First-principles data

| crystal | case | method | smallest indium–fluorine internuclear separation (central atom to ligand) [Å] | longest centre–ligand distance r_max(In–F) [Å] | distance between In and N [Å] | F-In-F bond angle (min.) [degrees] | ∠(F–In–F)_max [degrees] | min ∠F-In-N [degrees] |
|---|---|---|---|---|---|---|---|---|
| gaseous InF3(NCMe)⁺ | doublet, cation of: (acetonitrile)trifluoroindium | ωB97X-D3(BJ) | 1.888 | 2.041 | 2.124 | 58 | 133 | 103 |